Computed values

Task: estimate the rev-vdW-DF2 result for the reaction Ru(cod)(CO)3* → Ru(cyclo[CCH2CH2CHCHCH2CH2CH])(CO)3* + H* on Ru(0001) (cod: 1,5-cyclooctadiene) (remark: this method missed its lab check).
Answer: TS energy vs. gas-phase reactant -3.75 eV

Task: estimate the optB88-vdW//rev-vdW-DF2 result for the loss of one H atom from adsorbed HCOOH to the Mo(110) surface, leaving HCOO* and H*, at an oxygen precoverage of 10.7 atoms per nm² (surface cell area 1.12 nm²) (remark: the same calculation in rev-vdW-DF2 missed its lab check on clean surfaces' barriers; the layer has a lower arrangement that the search missed; counts from the reactant's rearranged layer; the top may be too high, as its layer is in a higher form than the reactant's; any barrier to entering the layer is left out).
Answer: TS energy vs. gas-phase reactant -0.15 eV